Simulation summary

According to r2SCAN, a F-for-O substitution (F_O) in wurtzite beryllium monoxide (net spin 1 μB at charge 0 and 0 μB at charge -1) (remark: one charge is never the lowest (negative U); such values missed their lab check) has an E(q = 0, R_eq of q = -1) − E(q = 0, R_eq of q = 0) of 2.48 eV, a Huang–Rhys S of the final charge state 0 after a vertical transition at the geometry of charge state -1 of 43, an accepting-mode phonon energy ħΩ for charge state 0, along the 0/-1 configuration coordinate of 52 meV, an E(q = -1, R_eq of q = 0) − E(q = -1, R_eq of q = -1) of 2.17 eV, a Huang–Rhys S of the final charge state -1 after a vertical transition at the geometry of charge state 0 of 32 and an accepting-mode phonon energy ħΩ for charge state -1, along the 0/-1 configuration coordinate of 61 meV.